Computed values

1. tantalum (Im-3m, #229), W_Ta at the unstable stacking fault along the 1/2[1-11] slip path on (110): r²SCAN Bader charge of W at the site nearest the fault plane -0.93 e, nearest-neighbor distance of W on the site nearest the fault plane 2.762 Å, Bader charge of W far from the fault -0.94 e, W nearest-neighbour distance far from the fault plane 2.811 Å, relaxation volume at a bulk-like site far from the fault plane -2.5 Å³
2. HfO2:Y,F (P21/c monoclinic) with 12.5% cation-site Y and 6.25% anion-site F, stress-free, one quasi-random Hf28Y4O60F4 cell: HSE06 (remark: not checked against measurements) minimum pseudocubic lattice parameter 5.187 Å, intermediate pseudo-cubic cell parameter 5.198 Å, longest pseudocubic lattice parameter 5.344 Å
3. polar orthorhombic Hf0.5Zr0.5O2 with Ce substituting for 9.38% of the cations, stress-free, one quasi-random Zr15Hf14Ce3O64 cell, lowest unconstrained path found for polarization reversal in 32 formula units: HSE06 on r2SCAN+rVV10 geometries (remark: not checked against measurements; may be too low; the saddle is unconfirmed) transition-state energy for polarization switching, relative to the initial polar state 39.5 meV per formula unit
4. InGaZnO4 (amorphous, quench rate = 3 K/ps), Zn atom (bonded to 5 O at 1.91 to 2.41 Å), defect-free, quenched sample 8: HSE06 on r2SCAN geometries (remark: such values missed their lab check; a learned potential made the glass) C_Q(⁶⁷Zn) 26.0 MHz
5. Si–H bond breaking by F⁻ attack on SiH(GeH3)2-H in water (cluster model for SiGe), 3 further explicit waters, etchant at 1 mol/L, associative path: r2SCAN-D4/SMD//B3LYP-D4 (remark: this method missed its lab check) free energy of the pre-reaction complex with respect to the isolated reactants at 25 °C 33.7 kJ mol⁻¹, Gibbs free energy of the first transition state (Si-F bond formation) relative to the separated reactants at 25 °C 52.7 kJ mol⁻¹, Gibbs energy of the addition intermediate at 25 °C measured from the isolated reactants 45.7 kJ mol⁻¹, ΔG‡ of TS2 (Si–H scission with H transfer, 25 °C) measured from the separated reactants 104.2 kJ mol⁻¹, Gibbs free energy change from the separated reactants to the product complex at 25 °C -21.2 kJ mol⁻¹
6. yttrium-doped o-HfO2 (Pbcn), dopant content 6.25% of cation sites, compensating oxygen-vacancy content 1.56% of oxygen sites, stress-free, one quasi-random Hf30Y2O63 cell: PBEsol (remark: not checked against measurements) energy relative to the polar orthorhombic Pca2_1 phase 85.2 meV per formula unit
7. Heusler Ni2TaAl: RPBE (remark: the lattice has imaginary phonons at 295 K in one or more functionals) cell parameter a 6.0291 Å [expt.: a = 5.949 Å (Cu2MnAl type)]
8. wurtzite AlN co-doped with Li (4.17% of cation sites) and V (4.17% of cation sites), stress-free, one quasi-random Al44Li2V2N48 cell: LDA static dielectric tensor component ε11 = ε22 at constant strain (3 ∥ c) 8.99, static dielectric constant along c at fixed strain 11.16